With GGA-PBEsol, we obtain for a (101) slab of PtAuSn4 intermetallic (P4/mmm, No. 123) (t_film = 3.8 Å) a workfunction of 4.28 eV.
With HSE12s, we obtain for rhombohedral Sb (R-3m) an average DOS within approximately ±0.4 eV of the Fermi level of 0.106 states/eV per atom.
With SOGGA, we obtain for scandium bismuth antimonide (Sc4BiSb2) (I-42d, No. 122) an average DOS within approximately ±0.4 eV of the Fermi level of 0.970 states/eV per atom.
Calculations on the (010) surface of SrCuBiSe3 (P21/m) (8.2 Å film) with optB88-vdW yield a calculated E_g of 1.07 eV.
Calculations on Sn2BiSb3Te8 (R3m, No. 160) with HSE06 hybrid DFT yield a calculated widest band gap in the vicinity of the Fermi level of 0.578 eV and a calculated E_LUMO − E_HOMO of 0.578 eV.
With r2SCAN meta-GGA, we obtain for Hg2Sn4TeSSe4 (Cmmm, No. 65) a formation energy from the elements of -0.29 eV/atom.
Calculations on FeRh4ZnSnPb (I-4m2, No. 119) with HSE06 hybrid DFT yield a magnetic moment per atom of 0.54 μ_B/atom.
Calculations on Ta11W intermetallic (Cmmm, No. 65) with PET-OMat-S (machine-learned potential) (remark: without LO-TO splitting) yield a highest-frequency Γ mode without LO–TO splitting of 162 cm-1.